First-principles data

| compound | symmetry | system | method | result |
|---|---|---|---|---|
| Au2CdGeS4 | Pmn2_1 | - | PET-OMat-S (machine-learned potential) | Hill shear modulus 6.56 GPa; Young's modulus E in the Hill approximation 16.63 GPa; Hill-averaged Poisson ratio 0.268; longitudinal wave speed c_L in a polycrystal 1.882 km/s; shear sound speed (polycrystalline) 1.060 km/s; Debye temperature Θ_D from the average sound velocity 119.8 K |
| ordered InTe0.25Se0.25S0.5 | P1 | - | MACE-MPA-0+D3(BJ) (machine-learned potential) | Hill shear modulus 14.39 GPa; Young's modulus E in the Hill approximation 36.38 GPa; highest zone-center phonon frequency of the computed cell 279.9 cm-1; total energy with respect to the Cm configuration with 50% unlike-atom pairs 3.659 meV per atom; Hill-averaged Poisson ratio 0.264 |
| Zn4C | Pm-3m | - | PET-OMAD-S (machine-learned potential) | Hill shear modulus 8.81 GPa; Young's modulus E in the Hill approximation 25.65 GPa; elastic constant C11 98.25 GPa; elastic constant C12 92.88 GPa; elastic constant C44 18.42 GPa; Hill-averaged Poisson ratio 0.455 |
| NiB4 | R-3m | - | PET-OMat-S (machine-learned potential) | Hill shear modulus 153.9 GPa; Young's modulus E in the Hill approximation 380.6 GPa; elastic constant C11 382.3 GPa; elastic constant C12 122.8 GPa; elastic constant C13 164.5 GPa; elastic constant C33 542.1 GPa |
| SrAg2SiTe3Se | P1 | - | MACE-MPA-0+D3(BJ) (machine-learned potential) | Hill shear modulus 12.43 GPa; Young's modulus E in the Hill approximation 33.38 GPa; Hill-averaged Poisson ratio 0.343; longitudinal wave speed c_L in a polycrystal 2.928 km/s; shear sound speed (polycrystalline) 1.433 km/s; Debye temperature Θ_D from the average sound velocity 159.3 K |
| Sc6CoSe2 | P-62m | - | SevenNet-0 (machine-learned potential) | Hill shear modulus 27.78 GPa; Young's modulus E in the Hill approximation 75.02 GPa; elastic constant C11 109.5 GPa; elastic constant C12 66.97 GPa; elastic constant C13 63.55 GPa; elastic constant C33 152.0 GPa |
| ordered In0.25Al0.5Ga0.25Sb0.75As0.25 | Pm | - | PET-OMat-S (machine-learned potential) | Hill shear modulus 25.76 GPa; Young's modulus E in the Hill approximation 65.30 GPa; Hill-averaged Poisson ratio 0.267; theoretical Vickers hardness (H_v, empirical model) 3.890 GPa; longitudinal wave speed c_L in a polycrystal 4.157 km/s; shear sound speed (polycrystalline) 2.342 km/s |
| Eu6FeCoC8 | P-1 | - | PET-OMat-S (machine-learned potential) | Hill shear modulus 30.44 GPa; Young's modulus E in the Hill approximation 80.31 GPa; Hill-averaged Poisson ratio 0.319; longitudinal wave speed c_L in a polycrystal 4.027 km/s; shear sound speed (polycrystalline) 2.075 km/s; Debye temperature Θ_D from the average sound velocity 271.8 K |
| BaAg2Ga3 | P6/mmm | - | SevenNet-l3i5 (machine-learned potential) | Hill shear modulus 6.28 GPa; Young's modulus E in the Hill approximation 18.04 GPa; elastic constant C11 47.42 GPa; elastic constant C12 43.30 GPa; elastic constant C13 40.73 GPa; elastic constant C33 86.69 GPa |
| SrPt2Zn3 | Cmcm | - | PET-OMat-S (machine-learned potential) | Hill shear modulus 30.71 GPa; Young's modulus E in the Hill approximation 82.04 GPa; relative energy E_rel (reference: P6/mmm structure) -6.60 meV per atom; Hill-averaged Poisson ratio 0.336; longitudinal wave speed c_L in a polycrystal 3.603 km/s; shear sound speed (polycrystalline) 1.792 km/s |
| WTiPt2 | Cmmm | - | EAM (force field) | Hill shear modulus 28.98 GPa; Young's modulus E in the Hill approximation 81.96 GPa; Hill-averaged Poisson ratio 0.414; longitudinal wave speed c_L in a polycrystal 3.537 km/s; shear sound speed (polycrystalline) 1.355 km/s; Debye temperature Θ_D from the average sound velocity 180.3 K |
| ordered YGa2Al0.5In0.5N4 | Amm2 | - | PET-OMat-S (machine-learned potential) | Hill shear modulus 59.39 GPa; Young's modulus E in the Hill approximation 155.8 GPa; Hill-averaged Poisson ratio 0.312; longitudinal wave speed c_L in a polycrystal 6.336 km/s; shear sound speed (polycrystalline) 3.312 km/s; Debye temperature Θ_D from the average sound velocity 461.9 K |
| Lu2FeGaC | P4/mmm | - | PET-OMat-S (machine-learned potential) | Hill shear modulus 66.77 GPa; Young's modulus E in the Hill approximation 166.8 GPa; elastic constant C11 229.9 GPa; elastic constant C12 21.80 GPa; elastic constant C13 46.02 GPa; elastic constant C33 330.7 GPa |
| Mn6ZnSnN2 | P4/mmm | - | MACE-MPA-0 (machine-learned potential) | Hill shear modulus 62.33 GPa; Young's modulus E in the Hill approximation 154.2 GPa; elastic constant C11 177.8 GPa; elastic constant C12 61.19 GPa; elastic constant C13 58.17 GPa; elastic constant C33 169.4 GPa |
| FePd3Ni12 | P4/mmm | - | MACE-MPA-0 (machine-learned potential) | Hill shear modulus 89.38 GPa; Young's modulus E in the Hill approximation 232.9 GPa; elastic constant C11 270.7 GPa; elastic constant C12 158.8 GPa; elastic constant C13 160.4 GPa; elastic constant C33 270.8 GPa |
| YHfNi2 | P4/mmm | - | MACE-MPA-0 (machine-learned potential) | Hill shear modulus 31.55 GPa; Young's modulus E in the Hill approximation 85.29 GPa; elastic constant C11 164.5 GPa; elastic constant C12 75.34 GPa; elastic constant C13 53.93 GPa; elastic constant C33 167.4 GPa |
| NaAg2InCl6 | R3 | - | MACE-MPA-0 (machine-learned potential) | Hill shear modulus 6.05 GPa; Young's modulus E in the Hill approximation 16.84 GPa; elastic constant C11 38.56 GPa; elastic constant C12 24.93 GPa; elastic constant C13 18.89 GPa; elastic constant C33 32.62 GPa |
| Hf5BSn3 | P6_3/mcm | - | SevenNet-0 (machine-learned potential) | Hill shear modulus 45.35 GPa; Young's modulus E in the Hill approximation 120.5 GPa; elastic constant C11 186.4 GPa; elastic constant C12 95.47 GPa; elastic constant C13 81.16 GPa; elastic constant C33 166.2 GPa |
| SnO | Pnma | constrained to the PbO lattice | rev-vdW-DF2 | Hill shear modulus 12.20 GPa; Young's modulus E in the Hill approximation 29.69 GPa; Hill-averaged Poisson ratio 0.217 |
| MgGeO3 | R32 | - | PBEsol | Hill shear modulus 102.2 GPa; Young's modulus E in the Hill approximation 258.5 GPa; elastic constant C11 319.5 GPa; elastic constant C12 128.9 GPa; elastic constant C13 100.0 GPa |
| LiMgPtAs | F-43m | - | MACE-MPA-0 (machine-learned potential) | Hill shear modulus 14.88 GPa; Young's modulus E in the Hill approximation 42.34 GPa; elastic constant C11 93.83 GPa; elastic constant C12 89.30 GPa; elastic constant C44 39.43 GPa; Hill-averaged Poisson ratio 0.422 |
| Cs3WO8 | I-42m | - | PET-OMat-S (machine-learned potential) | Hill shear modulus 10.55 GPa; Young's modulus E in the Hill approximation 27.50 GPa; elastic constant C11 54.72 GPa; elastic constant C12 14.61 GPa; elastic constant C13 13.11 GPa; elastic constant C33 28.85 GPa |
| Sc3Zn2In | P4/mmm | - | PET-OMat-S (machine-learned potential) | Hill shear modulus 37.63 GPa; Young's modulus E in the Hill approximation 95.95 GPa; elastic constant C11 96.08 GPa; elastic constant C12 55.50 GPa; elastic constant C13 61.60 GPa; elastic constant C33 90.17 GPa |
| Mo3Ru3AgAl | Pmm2 | - | PET-MAD-S 1.6 (machine-learned potential) | Hill shear modulus 73.70 GPa; Young's modulus E in the Hill approximation 197.5 GPa; Hill-averaged Poisson ratio 0.340; longitudinal wave speed c_L in a polycrystal 5.492 km/s; shear sound speed (polycrystalline) 2.704 km/s; Debye temperature Θ_D from the average sound velocity 367.0 K |